DFT results

With optB88-vdW, we obtain for Se$_2$Ta (P-6m2) a mean density of states in a window of roughly ±0.4 eV centred on E$_F$ of 0.687 states/eV per atom.
Calculations on a neutral Ta vacancy in Ta2Pd (Fmmm) (27-atom cell) with r2SCAN+rVV10+SOC yield a mean density of states in a window of roughly ±0.4 eV centred on E$_F$ of 0.750 states/eV per atom.